Within r2SCAN, YbPdAl₂ (space group Cmcm) (non-spin-polarized) is found to have a ρ_calc of 7.29 g/cm3, an atomization energy per atom of 4.09 eV atom⁻¹ and a density of states at the Fermi level of 0.824 per eV per atom.